Calculated properties

amorphous Hf67Zr33 oxynitride with 14% N was studied in r²SCAN+rVV10 (remark: a learned potential made the glass), where its dens. equals 8.309 g/cc, its elastic modulus equals 158 GPa, its mean cationic coordination number ⟨CN⟩ equals 6.35, its average bond length d_avg equals 2.128 Å and its energy of formation from the elements equals -3.40 eV per atom.

amorphous Al2O3-HfO2-Y2O3 (molar ratio 42.5:42.5:15) was studied in r²SCAN+rVV10 (remark: a learned potential made the glass), where its dens. equals 5.515 g/cc, its elastic modulus equals 130 GPa, its mean cationic coordination number ⟨CN⟩ equals 5.37, its average bond length d_avg equals 2.017 Å and its energy of formation from the elements equals -3.49 eV per atom.